Computed values

PBE run on ScLaH₄ in R3̄m, neutral La vacancy (V_La), pure-element reservoirs, 24-atom supercell finished: formation energy = 2.9 eV
PBE run on silicon carbide (SiC) in I4̄m2, neutral Si-on-C antisite (Si_C), (001) biaxial strain ε = -1.2%, 32-atom cell, Si-rich limit finished: formation energy = 4.0 eV